Calculations on ordered Sr0.5Ca0.5F2 [P4/mmm] with DFT-PBEsol yield a volume of 15 Å3/atom.
With DFT-PBE, we obtain for neutral P_Cr in Cr2WP3 [P-6m2] (24 atoms per supercell) an average DOS within approximately ±0.4 eV of the Fermi level of 0.561 states/eV per atom.